DFT results

Calculations on AgCuBeSnTe4 (I-4, No. 82) with HSE06+D3 yield a formation energy per atom of -0.22 eV/atom.